Simulation summary

According to LDA, ordered In0.75Ga0.25As (I4/mmm, No. 139) (at 1.5 GPa) has an electronic DOS in a window of about ±0.2 eV centered on the Fermi energy of 0.545 states/eV per atom.